DFT results

Formula & Method & Remark & Adsorption energy vs. the gas-phase atom in the incorporated or restructured geometry [eV] \\
\hline
a single Hf adatom on monolayer WS2 & r2SCAN+rVV10 & this method missed its lab check on metal adatoms; functionals disagree on its spin; one such structure, met by chance & -4.228 \\